{"formula": "Y6AuAg5", "sg": "P2/m", "case": "La substituting for Y (14-fold site), 1 in 12", "xc": "r²SCAN+SOC", "density of states within about 0.4 eV of the Fermi level [states/eV per atom]": 0.682}
{"formula": "diiron silicide", "sg": "P-3m1", "case": "Be-for-Si substitution, substitution level 1/12", "xc": "PBEsol", "density of states within about 0.4 eV of the Fermi level [states/eV per atom]": 0.714, "spin polarisation near the Fermi level [%]": 23.30, "net spin moment of the cell [μB]": 22.33, "largest spin moment on one atom [μB]": 2.502}
{"formula": "Hf4Zn5GaAl6", "sg": "Fmmm", "case": "intermediate pair configuration", "xc": "optB88-vdW", "remark": "doubtful: the average over energy may be far from the value at the Fermi level itself, and can even change the other way", "density of states within about 0.4 eV of the Fermi level [states/eV per atom]": 0.272}
{"formula": "manganese aluminum", "sg": "Pm-3m", "case": "Sb-for-Al substitution, substitution level 1/16", "xc": "r2SCAN", "density of states within about 0.4 eV of the Fermi level [states/eV per atom]": 0.536, "spin polarisation near the Fermi level [%]": -44.53, "net spin moment of the cell [μB]": 52.15, "largest spin moment on one atom [μB]": 3.377}
{"formula": "Ta2CoAl3", "sg": "P63/mmc", "case": "neutral Al vacancy defect, supercell of 36 atoms", "xc": "r2SCAN", "density of states within about 0.4 eV of the Fermi level [states/eV per atom]": 0.737}
{"formula": "Ca2Cu4AlGe3", "sg": "C222", "case": "Co-for-Cu substitution (site 2 of 3), substitution level 1/12", "xc": "PBEsol", "density of states within about 0.4 eV of the Fermi level [states/eV per atom]": 0.433, "spin polarisation near the Fermi level [%]": -1.98, "net spin moment of the cell [μB]": 0.519, "largest spin moment on one atom [μB]": 0.411}
{"formula": "V3MnO8", "sg": "C2", "case": "neutral vanadium vacancy defect (site 2 of 2), supercell of 24 atoms", "xc": "PBEsol", "remark": "not the ground state", "density of states within about 0.4 eV of the Fermi level [states/eV per atom]": 0.474, "spin polarisation near the Fermi level [%]": 25.87, "net spin moment of the cell [μB]": 5.875, "largest spin moment on one atom [μB]": 1.822}
{"formula": "VRuCoNi", "sg": "Pmmm", "case": "neutral Ni vacancy defect, supercell of 32 atoms", "xc": "PBEsol", "density of states within about 0.4 eV of the Fermi level [states/eV per atom]": 0.988, "spin polarisation near the Fermi level [%]": -5.95, "net spin moment of the cell [μB]": 5.721, "largest spin moment on one atom [μB]": 0.671}
{"formula": "TaNb2VN4", "sg": "P-6m2", "case": "W-for-vanadium substitution, substitution level 1/4", "xc": "PBEsol", "density of states within about 0.4 eV of the Fermi level [states/eV per atom]": 0.125}
{"formula": "Y2Rh3Sn5", "sg": "Cmc21", "case": "Cd-for-Sn substitution (site 2 of 5), 5% Cd-doped", "xc": "r2SCAN", "density of states within about 0.4 eV of the Fermi level [states/eV per atom]": 0.428}
{"formula": "NbMo3S4Se4", "sg": "Cm", "xc": "r2SCAN", "density of states within about 0.4 eV of the Fermi level [states/eV per atom]": 0.295}
{"formula": "Sc4AuSeS2", "sg": "P2/m", "xc": "HSE06", "density of states within about 0.4 eV of the Fermi level [states/eV per atom]": 0.447}
{"formula": "Ti3Pd", "sg": "Pm-3n", "case": "Au substituting for Pd, 1 in 8", "xc": "r2SCAN", "density of states within about 0.4 eV of the Fermi level [states/eV per atom]": 1.220}
{"formula": "Sr3Ag11", "sg": "C2/m", "xc": "HSE06", "density of states within about 0.4 eV of the Fermi level [states/eV per atom]": 0.298}
{"formula": "In6AlP3As4", "sg": "Cm", "case": "neutral In vacancy defect (site 4 of 6), supercell of 42 atoms", "xc": "HSE12s", "remark": "doubtful: the cells may differ in a second way, such as a distortion that only some of them made, so their differences needn't come from the stated change", "density of states within about 0.4 eV of the Fermi level [states/eV per atom]": 0.367}
{"formula": "niobium(II) sulfide", "sg": "P3m1", "xc": "HSE06", "density of states within about 0.4 eV of the Fermi level [states/eV per atom]": 0.506}
{"formula": "Ba2Au3Sn4Bi", "sg": "P-4m2", "case": "neutral interstitial Ba, supercell of 30 atoms", "xc": "SG4", "density of states within about 0.4 eV of the Fermi level [states/eV per atom]": 0.413}
{"formula": "Ni3Al8", "sg": "C2/m", "case": "neutral Ni vacancy defect (next to 11 Al and 1 Ni), supercell of 33 atoms", "xc": "PBEsol", "density of states within about 0.4 eV of the Fermi level [states/eV per atom]": 0.474}
{"formula": "YRu6P4", "sg": "P-6m2", "case": "neutral P vacancy defect (6-fold site), supercell of 33 atoms", "xc": "optB88-vdW", "remark": "doubtful: the average over energy may be far from the value at the Fermi level itself, and can even change the other way", "density of states within about 0.4 eV of the Fermi level [states/eV per atom]": 0.605}
{"formula": "Mg2Sc3Hf", "sg": "P4/mmm", "case": "Cu-for-Mg substitution, substitution level 1/8", "xc": "HSE06", "density of states within about 0.4 eV of the Fermi level [states/eV per atom]": 0.703}
{"formula": "CrPt2Ni", "sg": "P4/mmm", "case": "W-for-Cr substitution, 12.5% W-doped", "xc": "HSE06", "density of states within about 0.4 eV of the Fermi level [states/eV per atom]": 0.411, "spin polarisation near the Fermi level [%]": 35.12, "net spin moment of the cell [μB]": 33.67, "largest spin moment on one atom [μB]": 3.518}
{"formula": "B8 aluminum monophosphide", "xc": "HSE06", "density of states within about 0.4 eV of the Fermi level [states/eV per atom]": 0.122}
{"formula": "LaRh2SiP", "sg": "I4mm", "xc": "r2SCAN", "density of states within about 0.4 eV of the Fermi level [states/eV per atom]": 0.509}
{"formula": "Pt2Ge", "sg": "P31m", "case": "Pb-for-Pt substitution (11-fold site), substitution level 1/18", "xc": "SCAN+rVV10", "density of states within about 0.4 eV of the Fermi level [states/eV per atom]": 0.223}
{"formula": "B2 ruthenium monoaluminide", "case": "Be-for-Ru substitution, substitution level 1/16", "xc": "r2SCAN", "density of states within about 0.4 eV of the Fermi level [states/eV per atom]": 0.633}
{"formula": "Ta2Pd", "sg": "Fmmm", "case": "Nb-for-Ta substitution, substitution level 1/18", "xc": "PBEsol", "density of states within about 0.4 eV of the Fermi level [states/eV per atom]": 0.759}
{"formula": "Ti5Si4", "sg": "P41212", "case": "Zr-for-Ti substitution (14-fold site), substitution level 1/20", "xc": "r²SCAN+SOC", "density of states within about 0.4 eV of the Fermi level [states/eV per atom]": 0.594}
{"formula": "La4InGe", "sg": "P21/m", "case": "neutral La interstitial, 24-atom cell", "xc": "r²SCAN+SOC", "density of states within about 0.4 eV of the Fermi level [states/eV per atom]": 0.984}
{"formula": "Pd2Si", "sg": "P31m", "case": "In substituting for Pd (11-fold site), 1 in 18", "xc": "TASK", "density of states within about 0.4 eV of the Fermi level [states/eV per atom]": 0.187}
{"formula": "LaIr2B2N", "sg": "I4/mmm", "xc": "LDA", "density of states within about 0.4 eV of the Fermi level [states/eV per atom]": 0.194}
{"formula": "β-NiMn", "case": "Fe-for-Mn substitution, substitution level 1/16", "xc": "PBEsol", "density of states within about 0.4 eV of the Fermi level [states/eV per atom]": 0.871, "spin polarisation near the Fermi level [%]": -45.86, "net spin moment of the cell [μB]": 67.9, "largest spin moment on one atom [μB]": 3.423}
{"formula": "Ti6Sn2O", "sg": "Fm-3m", "xc": "SG4", "density of states within about 0.4 eV of the Fermi level [states/eV per atom]": 1.140}